Calculated properties

| Compound | Symmetry | System | Functional | Remark | Surface formation energy [J m-2] |
|---|---|---|---|---|---|
| ZnInNO(010) | Pmc21, no. 26 | 11.6 Å thick film | optB88-vdW | doubtful: it includes the strain energy of another functional's geometry | 1.80 |
| ZnO(110) | I4cm, no. 108 | 4.5 Å thick film | r²SCAN | - | 1.17 |
| TaRuGe(11-20) | P-6m2, no. 187 | 10.6 Å thick film | PET-OMAD-S (machine-learned potential) | - | 2.33 |
| Sc2Rh4Pt2B(101) | I4/mmm, no. 139 | 13.8 Å thick film | SevenNet-0 (machine-learned potential) | - | 1.36 |